{"compound": "rhombohedral Ti₃Ru₅Ge₂", "space_group": "R-3m", "method": "r2SCAN meta-GGA", "average volume per atom [Å³/atom]": 13.9}